Simulation summary

We ran r2SCAN-L on Ag2Au (Cmcm) and found that its density of electronic states g(E) within roughly 0.2 eV on either side of the Fermi level is 0.281 states/eV per atom.

We ran LDA on 2H-gold (initial structure: hcp) and found that its density of electronic states g(E) within roughly 0.2 eV on either side of the Fermi level is 0.292 states/eV per atom and its mean Fermi speed is 13.31 10⁵ m/s.

When Sb3Se2 (R-3m) is calculated with BEEF-vdW, the density of electronic states g(E) within roughly 0.2 eV on either side of the Fermi level is 0.641 states/eV per atom.

When TiTaGe2 (Pmmm) is calculated with r²SCAN, the density of electronic states g(E) within roughly 0.2 eV on either side of the Fermi level is 0.501 states/eV per atom and the mean Fermi speed is 5.494 10⁵ m/s.

When Ti2NbCu6 (P6/mmm) is calculated with PBEsol, the density of electronic states g(E) within roughly 0.2 eV on either side of the Fermi level is 0.528 states/eV per atom, the arithmetic mean of the Voigt and Reuss shear moduli is 74.05 GPa, the E_VRH is 193.4 GPa, the C11 is 297.3 GPa, the C12 is 121.7 GPa and the C13 is 89.29 GPa.

We ran LAK on RhCu (P4/nmm) and found that its density of electronic states g(E) within roughly 0.2 eV on either side of the Fermi level is 0.961 states/eV per atom and its mean Fermi speed is 2.924 10⁵ m/s.

We ran LAK on ZnNbPt2 (P4/mmm) and found that its density of electronic states g(E) within roughly 0.2 eV on either side of the Fermi level is 0.380 states/eV per atom.

When TaNi2Si2 (I4/mmm) is calculated with r2SCAN+rVV10, the density of electronic states g(E) within roughly 0.2 eV on either side of the Fermi level is 0.450 states/eV per atom.

We ran r²SCAN on Au2In2BiSb (P-4m2) (+3% biaxial strain in the (001) plane, other dimensions held) and found that its density of electronic states g(E) within roughly 0.2 eV on either side of the Fermi level is 0.372 states/eV per atom, its E_strain is 21.62 meV per atom and its mean in-plane stress σ_∥ (positive = tensile) is 4.132 GPa.

We ran r²SCAN on BaPdGe3 (I4mm) (pressurized to 1 GPa) and found that its density of electronic states g(E) within roughly 0.2 eV on either side of the Fermi level is 0.379 states/eV per atom.

We ran PBEsol on Pb2MnO3 (Immm) (remark: not the ground state) and found that its density of electronic states g(E) within roughly 0.2 eV on either side of the Fermi level is 0.202 states/eV per atom, its DOS spin polarization near E_F is -7.87 % and its maximum local spin moment is 2.853 μB.

We ran LDA on BaMgCu (P4/nmm) and found that its density of electronic states g(E) within roughly 0.2 eV on either side of the Fermi level is 0.769 states/eV per atom.